First-principles data

Formula, Symmetry, Method, Result
triclinic Ru₁₁ReO₄₈, P1, r²SCAN+rVV10, calculated density 3.97 g/cm3; E_compound − E_competing phases 111 meV per atom; E_coh 4.36 eV per atom
rhombohedral HgZn₄Te₅, R3m, HSE06+D3, heat of formation -0.45 eV per atom